Simulation summary

Task: estimate the r2SCAN meta-GGA result for Na3LiTc2O6 in C2/m.
Answer: m* of holes at 7° from the c-axis 6.3 m_e, b-axis hole effective mass 11 m_e and hole effective mass at 7 degrees from the direction perpendicular to the bc plane 11 m_e

Q: What does r2SCAN meta-GGA give for Ti2ON2 in P1?
A: The average Bader volume of Ti is 7.4 Å^3, the average Bader volume of O is 11.9 Å^3 and the average Bader volume of N is 12.8 Å^3.

Q: What does r²SCAN+U+rVV10 give for dittmarite-type NH4CoPO4·H2O?
A: The m_h* (∥ a) is 1.4 m_e and the hole effective mass along [001] is 3.8 m_e.

Task: estimate the r2SCAN meta-GGA result for TaVGe in P-62m.
Answer: absolute local spin moment on Ta including SOC 0.17 Bohr magnetons, absolute local spin moment on V including SOC 1.27 Bohr magnetons and net spin moment with SOC 1.27 μB per formula unit

Task: estimate the r2SCAN meta-GGA result for La2Ni4CuP3 in P-4m2.
Answer: lanthanum electric field gradient (V_zz) -1.67 ×10²¹ V/m², EFG asymmetry parameter η at the La site 0.13, unsigned quadrupole coupling constant (QCC) of La 8.30 MHz, highest La NQR frequency 1.78 MHz, copper electric field gradient (V_zz) 3.47 ×10²¹ V/m² and EFG asymmetry parameter η at the Cu site 0.00

Q: What does r2SCAN meta-GGA give for Sc6IrCu5 in Cmmm?
A: The perceptual lightness L* is 70, the a* is 6, the CIELAB yellow-blue coordinate b* is 13 and the colour coordinate C* (CIELAB) is 14.

Q: What does r²SCAN+rVV10 give for MgC2S2O6F6 in R-3?
A: The ratio of bulk modulus to shear modulus is 1.21, the longitudinal speed of sound is 3.79 km/s, the transverse acoustic velocity is 2.38 km/s, the average elastic wave velocity v_m is 2.62 km/s, the Debye characteristic temperature is 335 K and the amorphous limit of the lattice thermal conductivity is 0.88 W/m·K.

Q: What does r2SCAN meta-GGA give for CaRh2Al9 in P6/mmm?
A: The heat of formation is -0.54 eV per atom.

Q: What does r²SCAN shifted to the HSE06 gap give for K4SrSi3O9 in Ama2?
A: The n_a(589 nm) is 1.59, the refractive index for 589 nm light polarised parallel to the b-axis is 1.59 and the n (E ∥ c, λ = 589 nm) is 1.60.

Task: estimate the r2SCAN meta-GGA result for WO3 in P212121.
Answer: a-axis electron effective mass 0.41 m_e, m_e*[010] 0.57 m_e and electron effective mass along the c axis 15 m_e
As measured, WO3 (P21/c) has an electron mass of 0.9 m_e (298 K, approximate value).

Task: estimate the r²SCAN+rVV10 result for RaPbI4 in C2/m.
Answer: calculated minimum vertical gap between the valence and conduction bands 3.09 eV and calculated band-gap energy (incl. SOC) 2.34 eV

Task: estimate the r2SCAN meta-GGA result for Pt4Cu7Au in P-3m1.
Answer: Pt 5d contribution to N(E_F) in states per eV per Pt atom 0.51, Cu 3d contribution to N(E_F) in states per eV per Cu atom 0.10 and Au 5d contribution to N(E_F) in states per eV per Au atom 0.096